DFT results

GaSb-I by r2SCAN+rVV10 -> calculated bandgap energy 0.48 eV; vs experiment: band gap 0.7 eV (cubic, 300 K)
BaSr5Zn6(CN2)12 (C222) by HSEsol -> calculated bandgap energy 4.85 eV
RbBaYSe3 (C2/m) by HSE06 -> calculated bandgap energy 2.82 eV
NaCoPtO4 (Pmmn) by r2SCAN -> calculated bandgap energy 1.88 eV
LiSrP (P63/mmc) by r2SCAN+rVV10 -> calculated bandgap energy 1.71 eV
BaSi2PN5 (P212121) by HSE06 -> calculated bandgap energy 5.11 eV
Ba2Sr2AsPH2 (P21) by DD-RSH-CAM with spin-orbit coupling -> calculated bandgap energy 2.21 eV
K3NaGa4O8 (Pca21) by HSE06 -> calculated bandgap energy 4.85 eV
α-MgH2 (P42/mnm) by GW (G0W0@r2SCAN) -> calculated bandgap energy 6.36 eV
Bi2Sb2C3H6Te5Cl2 (P-1) by HSE06 -> calculated bandgap energy 0.78 eV
BiTa7O19 (P-6c2) by r2SCANh -> calculated bandgap energy 4.32 eV
tetragonal TlF (P4/nmm) by HSE06 -> calculated bandgap energy 3.07 eV
Be3PdTe4 (P-4m2) by r2SCAN+rVV10 -> calculated bandgap energy 0.68 eV
Zr(TeO3)2 (P21/c) by r2SCAN+rVV10 -> calculated bandgap energy 3.99 eV
Pb4Ti3VO12 (I4mm) by HSE06 -> calculated bandgap energy 3.33 eV
Sn2TeSe (P21) by HSE06 -> calculated bandgap energy 0.98 eV
MgZr3N (Pm-3m) by r2SCAN -> calculated bandgap energy 0.00 eV
Na2ZnSiS4 (Pc) by HSE06 -> calculated bandgap energy 4.33 eV
BiScS3 (R3m) by HSE06 -> calculated bandgap energy 2.05 eV
KNaCuAsO4 (I-4) by an optimally tuned hybrid with spin-orbit coupling -> calculated bandgap energy 3.74 eV
GaGeCN (P3m1) by G0W0 with spin-orbit coupling -> calculated bandgap energy 3.31 eV
CuGa2F7 (C2/c) by an optimally tuned hybrid with spin-orbit coupling -> calculated bandgap energy 5.39 eV
Ca3Mn2W2O12 (P1) by r2SCAN+U -> calculated bandgap energy 1.32 eV
BeGa2SnAs4 (I-42m) by HSE06 -> calculated bandgap energy 1.52 eV
BaCu2O4 (P4/mnc) by HSE06+D3 -> calculated bandgap energy 2.86 eV
α-Hg2MoO4 by HSE06 -> calculated bandgap energy 2.93 eV
zincblende CdTe (F-43m) by r2SCAN+rVV10 -> calculated bandgap energy 1.15 eV; vs experiment: band gap 1.45 eV (bulk)
MgAl7O (P4/nmm) by r2SCAN -> calculated bandgap energy 0.00 eV
TlAlTe2 (I4/mcm) by HSE06 -> calculated bandgap energy 1.09 eV
Heusler LaAu2In (Fm-3m) by r2SCAN -> calculated bandgap energy 0.00 eV
Li5Sc4ZrIr4AlSn5 (I-4) by r2SCANh -> calculated bandgap energy 1.04 eV
CsGaSi7Te12 (P1) by HSE06 -> calculated bandgap energy 2.47 eV